crystal & symmetry & case & functional & remark & result & experiment \\
\hline
Cu4CoSi2S7 & C2 & - & HSE06 hybrid DFT & not the ground state & average volume per atom 18.0 Å³ per atom & - \\
LiNCO & R-3 & - & vdW-DF3-opt2 & - & m$_{e}$* 3.01 m0 & - \\
SrPbNb$_{4}$O$_{12}$ & P2/m & - & r2SCAN meta-GGA & - & average volume per atom 13.5 Å³ per atom & - \\
Cd$_{5}$BeS$_{3}$Te$_{3}$ & Cm & - & r2SCAN meta-GGA & - & cell parameter a 16.08 Å; lattice constant b 4.301 Å; lattice parameter c 9.956 Å; calculated density 5.244 g/cm³; mean distance to the closest neighbouring atom 2.496 Å; lattice angle β of the conventional cell 105.0 degrees & - \\
ferroelectric potassium dihydrogen phosphate & - & - & HSE06 hybrid DFT & - & enthalpy of formation -1.96 eV/atom & KH2PO4 (I-42d): formation enthalpy = -1569 kJ/mol (298 K) \\
monoclinic Fe2TeSeS2 & Pm & pressure: 8 GPa & DFT (PBEsol) & - & density of electronic states g(E) within roughly 0.2 eV on either side of the Fermi level 0.148 states/eV per atom & - \\
Mg3Pd4Ga2 & P-3m1 & - & HSE06 hybrid DFT & - & density of electronic states g(E) within roughly 0.2 eV on either side of the Fermi level 0.294 states/eV per atom & - \\
Ti$_{3}$Ru$_{4}$ & I4/mmm & in the Ti$_{3}$Cu$_{4}$ lattice & BEEF-vdW & - & theoretical band gap 0.00 eV & - \\